Computed values

Within r2SCAN, a neutral O vacancy defect in tetragonal CaTh4(AsO4)6 [No. 119] (O-rich) is found to have a defect formation energy of 1.89 eV.
Within r2SCAN, the (011) face of orthorhombic Mg2PI [No. 33] is found to have a surface energy of 0.41 J/m².
Within r2SCAN+rVV10, the (101) surface of Ag2BeSnSe4 [I-4] is found to have a surface energy of 0.48 J/m².
The (10-10) face of hexagonal NaPt2Cu3 [No. 191] was studied in r2SCAN (remark: on the NaCu side of (10−10), O next to Cu and Na, H to Cu and Pt), where its energy of H2O's fragments side by side in r2SCAN equals -1.34 eV.